We ran PBE0@PBE on Ga$_{3}$P$_{2}$As (#115) and found that its theoretical smallest direct gap is 2.717 eV.
We ran SevenNet-0 (machine-learned potential) on V$_{4}$FeS$_{8}$ (#216) and found that its bulk modulus is 74 GPa.